{"formula": "ThSe2S", "sg": "Pm", "xc": "r²SCAN+D3(BJ)", "remark": "doubtful", "CBM effective mass [m_e]": 0.44}
{"formula": "SnAl2O4", "sg": "Ama2", "xc": "DFT-PBEsol", "CBM effective mass [m_e]": 0.89}
{"formula": "ordered Sn0.5Ge0.25Si0.25O2", "sg": "C2, No. 5", "xc": "DFT-PBEsol", "CBM effective mass [m_e]": 0.47}
{"formula": "Hf2SnS3O3", "case": "two-dimensional crystal", "xc": "DFT-PBEsol", "CBM effective mass [m_e]": 1.14}